{"compound": "gas-phase reaction Zr(CF3)(OMe)3 → Zr(OMe)3 + CF3", "method": "ωB97M(2)//PBE0-D3(BJ)", "remark": "not checked against measurements", "bond strength as the dissociation enthalpy at T = 298 K [kJ/mol]": 313.5}
{"compound": "gas-phase reaction SiF3(StBu) → SiF3 + StBu", "method": "a collision-limit estimate on r2SCAN-D4//PBE0-D3(BJ)", "remark": "not checked against measurements", "log10(k∞,max/s⁻¹) at 200 °C": -22.5, "log10(k∞,max/s⁻¹) at 300 °C": -15.2, "log10(k∞,max/s⁻¹) at 400 °C": -10.1}
{"compound": "solid AsF5", "system": "molecular crystal, space group P63/mmc, 2 formula units per primitive cell", "method": "PBE0-D4//rev-vdW-DF2", "remark": "the same calculation in rev-vdW-DF2 missed its lab check on differences between like compounds", "ΔE_sub (static, no vibrations) [kJ/mol]": 38.2, "enthalpy of sublimation at 298 K [kJ/mol]": 33.2, "D4 term of the sublimation energy excluding zero-point and thermal effects [kJ/mol]": 35.7}
{"compound": "gas-phase dissociation MoO2MeCl⁺ (rearranged) → MoO2Me⁺ + Cl", "method": "ωB97M-V//ωB97X-D3(BJ)", "remark": "not checked against measurements", "D(0 K) [eV]": 3.82}
{"compound": "oxygen vacancy with incorporated hydrogen near the interface between amorphous Al2O3 and the amorphous InGaZnO4 beneath it", "system": "1.6 Å into the a-InGaZnO4 from interface 2", "method": "TASK", "remark": "one site in one model; shallow levels aren't counted; the passivant doesn't stay bonded at the defect; includes a wider rearrangement of the stack; its depth differs with its charge", "stable charge state q at E_F = E_V (amorphous InGaZnO4) [e]": 3, "q(E_F = E_CBM), a-InGaZnO4 [e]": 1}
{"compound": "F adatom on the clean buckled-dimer Ge(100)-p(2×2) surface", "system": "surface concentration 0.78E14 cm-2", "method": "r2SCAN+rVV10", "E_def(surface) [eV]": 0.57, "adsorbate-surface interaction energy E_int at the adsorbed geometry [eV]": -5.09, "E_ads,nl (nonlocal dispersion part of the adsorption energy) [eV]": -0.04, "adsorption-induced change in zero-point energy [eV]": 0.05, "highest harmonic vibrational frequency of the adsorbate [cm⁻¹]": 635}
{"compound": "ZnO in the flat-layer P6_3/mmc-type hexagonal structure (planarity imposed), 25% of cation sites occupied by Sr", "system": "0 GPa, Zn36Sr12O48 quasirandom supercell, single configuration", "method": "DFT (PBEsol)", "remark": "not checked against measurements", "energy relative to the wurtzite-type (B4) structure [meV per formula unit]": 138.2}
{"compound": "Si(100)-(2×1), with one F on each dimer atom", "system": "O atom (in C5H13AlO; bonded to C and Al, and to Si of the surface) of reacted AlMe2(OiPr) (turned into C5H13AlFO (with F from the slab, on Si)), coverage 0.85 per nm²", "method": "HSE06 ΔSCF on r2SCAN+rVV10 geometries", "remark": "not checked against measurements; other products may be lower", "ΔE_B(O 1s) relative to gas-phase Al(CH3)2(OiPr) (O bonded to C and Al) [eV]": 1.93}